Computed values

Compound; Space group; Theory; Result
Ti2V4MoWSi4; Cm; r2SCAN meta-GGA; "density 6.895 g/cm³; mean distance to the nearest neighbour 2.502 Å; lattice constant a 8.513 Å; lattice constant b 6.549 Å; lattice constant c 6.350 Å; β of the conventional cell 109.8 °"
RbTe; P-62m; HSE06 hybrid DFT; "density 3.647 g/cm³; mean distance to the nearest neighbour 3.258 Å; lattice constant a 10.05 Å; lattice constant c 6.657 Å; mean distance from Te to its nearest neighbour 2.790 Å"
CsI2; C2/m; HSE06 hybrid DFT; "density 3.588 g/cm³; mean distance to the nearest neighbour 3.326 Å; lattice constant a 10.10 Å; lattice constant b 7.263 Å; lattice constant c 9.766 Å; β of the conventional cell 91.84 °"
Ca4CdHg3Ge4; I-42m; r2SCAN meta-GGA; "density 6.722 g/cm³; mean distance to the nearest neighbour 2.936 Å; lattice constant a 6.288 Å; lattice constant c 14.56 Å; mean distance from Hg to its 12 nearest neighbours 3.093 Å; mean distance from Cd to its 12 nearest neighbours 3.095 Å"
K2Cu2SiC3; I4mm; HSE06 hybrid DFT; "density 2.098 g/cm³; mean distance to the nearest neighbour 1.978 Å; lattice constant a 6.319 Å; lattice constant c 10.68 Å; mean distance from C to its nearest neighbour 1.380 Å; mean distance from Si to its nearest neighbour 1.655 Å"
TiNbAl6; P4/mmm; r2SCAN meta-GGA; "density 4.038 g/cm³; mean distance to the nearest neighbour 2.786 Å; mean distance from Ti to its 12 nearest neighbours 2.792 Å; mean distance from Nb to its 12 nearest neighbours 2.813 Å"
Ba12AlZn2; I4/m; r2SCAN meta-GGA; "density 3.873 g/cm³; mean distance to the nearest neighbour 3.512 Å; lattice constant a 11.02 Å; lattice constant c 12.74 Å; mean distance from Al to its 8 nearest neighbours 3.519 Å; mean distance from Zn to its 8 nearest neighbours 3.511 Å"
Yb2Sb4O8BrCl; I4/mmm; r2SCAN meta-GGA; "density 7.215 g/cm³; mean distance to the nearest neighbour 2.272 Å; lattice constant a 5.250 Å; lattice constant c 17.98 Å; mean distance from Br to its 20 nearest neighbours 3.524 Å; mean distance from Cl to its 20 nearest neighbours 3.524 Å"